Computed values

Crystal & Case & Method & Remark & Mean static electronic polarisability [Å^3] \\
\hline
gaseous SnMe3(SiMe3) & name: trimethyl(trimethylsilyl)tin & ωB97M-V without VV10//ωB97X-D3(BJ) & not checked against measurements & 21.9 \\